We ran HSE06 on Ga5Al4As5Te6 in C2 and found that its calculated Eg^dir is 1.76 eV.
We ran HSE06 on Al3O3N in Ima2 and found that its calculated band gap Eg is 4.73 eV.
We ran PBE on ScGeTe in No. 129 and found that its net spin moment is 0.00 Bohr magnetons per atom.
When ferroferric oxide in No. 36 is calculated with r2SCAN+U, the formation energy per atom is -1.55 eV atom⁻¹. Experiment gives Fe3O4 (magnetite, Fd-3m) a formation enthalpy of -1118.4 kJ/mol (298.15 K).